formula	space group	case	theory	shortest bond length of Ni at the dislocation core in the -1 charge state [Å]	Löwdin charge on Ni at the dislocation core in charge state -1 [e]	distance of the lowest-energy site from the dislocation core centre, charge state -1 [Å]	percentage excess in Voronoi volume, in the pristine core, at its preferred site in charge state -1 [%]
cubic As1 Ga1	F4̄3m	Ni substituting for Ga at the As-core vacancy-type Frank partial dislocation, 1/3⟨111⟩ partial dislocation, line along ⟨110⟩, fault in the (111) plane, core configuration of lowest energy found, periodic images of the defect 16.0 Å apart along the line	r²SCAN	2.28	0.58	1.8	2.6